Computed values

* Na$_2$NiO$_2$ (Immm, #71), neutral nickel-site vacancy, 35-atom supercell, referenced to the pure elements: AM05 (remark: doubtful: it includes the strain energy of another functional's geometry) defect formation enthalpy ΔH$_f$ 2.14 eV
* Ba$_2$Cu$_2$LaO$_7$Tl (Pmm2, #25), neutral oxygen-site vacancy (site 1 of 4), 26-atom supercell, referenced to the pure elements: PBE (remark: doubtful: it includes the strain energy of another functional's geometry) defect formation enthalpy ΔH$_f$ 2.62 eV
* Ge$_5$Si$_7$ (R3, #146), neutral germanium-site vacancy (site 2 of 5), supercell of 24 atoms, under silicon-rich conditions: PBEsol defect formation enthalpy ΔH$_f$ 3.23 eV
* As$_4$Mo$_5$ (I4/m, #87), neutral arsenic-site vacancy, supercell of 27 atoms, under molybdenum-rich conditions: PBEsol defect formation enthalpy ΔH$_f$ 2.38 eV
* Ge$_3$N$_8$Si$_2$Sn (Pm, #6), neutral tin on the germanium site (site 1 of 3), 42-atom supercell, referenced to the pure elements: r²SCAN defect formation enthalpy ΔH$_f$ 0.83 eV
* rock-salt SnP (Fm-3m), neutral P-on-Sn antisite, 32-atom cell, P-rich: revPBE (remark: doubtful: it includes the strain energy of another functional's geometry) defect formation enthalpy ΔH$_f$ 0.50 eV
* GeSi$_3$W$_2$ (Cmmm, #65), neutral interstitial hydrogen, 24-atom supercell, referenced to the pure elements: PW91 (remark: doubtful: it includes the strain energy of another functional's geometry) defect formation enthalpy ΔH$_f$ 1.48 eV
* CNNbTi (R3m, #160), neutral nitrogen interstitial, 28-atom supercell, referenced to the pure elements: PBEsol defect formation enthalpy ΔH$_f$ 3.13 eV
* CGeSi$_2$ (Cm, #8), neutral silicon-site vacancy (site 6 of 6), 24-atom supercell, referenced to the pure elements: PET-OMat-S (machine-learned potential) defect formation enthalpy ΔH$_f$ 1.37 eV
* Ti2TaNbSi8 (Cm), neutral Si vacancy (site 3 of 6), 24-atom cell, from the pure elements: vdW-DF2 (remark: doubtful: it includes the strain energy of another functional's geometry) defect formation enthalpy ΔH$_f$ -0.87 eV
* antiperovskite CInLa$_3$, neutral indium-site vacancy, 40-atom supercell, referenced to the pure elements: revPBE (remark: doubtful: it includes the strain energy of another functional's geometry) defect formation enthalpy ΔH$_f$ 2.91 eV
* CNZr$_2$ (P4/mmm, #123), neutral zirconium-site vacancy (next to 4 C and 2 N), 32-atom supercell, referenced to the pure elements: r2SCAN+SOC (remark: doubtful: it includes the strain energy of another functional's geometry) defect formation enthalpy ΔH$_f$ 6.35 eV
* BiSb3SeTe5 (Cm), neutral Bi-on-Sb antisite (site 3 of 3), 30-atom cell, from the pure elements: WC (remark: doubtful: it includes the strain energy of another functional's geometry) defect formation enthalpy ΔH$_f$ -0.26 eV
* C15b Cu$_4$MgSn, neutral copper-site vacancy, 24-atom supercell, referenced to the pure elements: LDA (remark: doubtful: it includes the strain energy of another functional's geometry) defect formation enthalpy ΔH$_f$ 1.32 eV
* MoSe$_8$TaW$_2$ (Pmm2, #25), neutral tantalum on the tungsten site (site 1 of 2), 24-atom supercell, referenced to the pure elements: PBE (remark: doubtful: it includes the strain energy of another functional's geometry) defect formation enthalpy ΔH$_f$ -0.70 eV
* GePdPtSi (Pm, #6), neutral germanium-site vacancy (next to 2 Pd, 4 Pt and 2 Si), 32-atom supercell, referenced to the pure elements: LDA defect formation enthalpy ΔH$_f$ 1.21 eV
* monoclinic BaBiO$_3$ (C2/m, #12), neutral bismuth-site vacancy (site 1 of 2), 30-atom supercell, referenced to the pure elements: r²SCAN (remark: doubtful: it includes the strain energy of another functional's geometry) defect formation enthalpy ΔH$_f$ 4.58 eV
* MgMnO$_3$ ilmenite, neutral magnesium on the manganese site, 40-atom supercell, referenced to the pure elements: r²SCAN defect formation enthalpy ΔH$_f$ 2.63 eV
* alpha-Ge$_3$N$_4$, neutral nitrogen interstitial, supercell of 28 atoms, under nitrogen-rich conditions: PBE (remark: doubtful: it includes the strain energy of another functional's geometry) defect formation enthalpy ΔH$_f$ 3.90 eV
* 1T-TiSe2 (P-3m1), neutral Cu interstitial, under -3.6% of biaxial strain in the (0001) plane, 27-atom cell, Ti-rich: rev-vdW-DF2 (remark: doubtful: it includes the strain energy of another functional's geometry) defect formation enthalpy ΔH$_f$ 0.61 eV
* Cd$_2$Hg$_2$Se$_3$Te (Pm, #6), neutral mercury-site vacancy (next to 3 Se and 1 Te), 32-atom supercell, referenced to the pure elements: PBE+D4 (remark: doubtful: it includes the strain energy of another functional's geometry) defect formation enthalpy ΔH$_f$ 1.42 eV
* Cs$_2$F$_6$GaLi (P$\bar{3}$m1, #164), neutral cesium-site vacancy, 30-atom supercell, referenced to the pure elements: PBEsol+D3(BJ) (remark: doubtful: it includes the strain energy of another functional's geometry) defect formation enthalpy ΔH$_f$ 7.87 eV
* AlGaN$_2$ (P3m1, #156), neutral aluminum interstitial, (0001) biaxial strain ε = +2%, 32-atom cell, relative to the pure elements: PBE defect formation enthalpy ΔH$_f$ 6.93 eV
* delafossite AgInO$_2$, neutral silver-site vacancy, 28-atom supercell, referenced to the pure elements: PBE+D4 (remark: doubtful: it includes the strain energy of another functional's geometry) defect formation enthalpy ΔH$_f$ 1.66 eV